With DFT-r2SCAN, we obtain for EuRhF6 (space group P-1) a fluorine 2p occupation number per atom of 5.5 and a mean energy of the filled fluorine 2p states measured from the valence band edge of -4.26 eV.
With DFT-r2SCAN, we obtain for TmPtSb (space group F-43m) an antimony 5p occupation number per atom of 3.6 and a mean energy of the filled antimony 5p states measured from the valence band edge of -3.72 eV.